DFT results

## hexagonal Al3Ba2Si in P-6m2, #187
r2SCAN+SOC results
theoretical bandgap: 0.00 eV

## orthorhombic Co2YB2 in Fddd, #70
HSE06 results
theoretical bandgap: 0.00 eV

## cubic IrMgSb in F-43m, #216
HSE06 results
theoretical bandgap: 0.00 eV

## hexagonal Zr2BTe in P63/mmc, #194
HSE06 results
theoretical bandgap: 0.00 eV